Simulation summary

Calculations on YBi(BO$_3$)$_2$ (R32) with DFT (r2SCAN) yield a net magnetization of 0.00 μ_B/atom.

With r²SCAN+rVV10, we obtain for SrLaPtAs (R3m) a net magnetization of 0.00 μ_B/atom.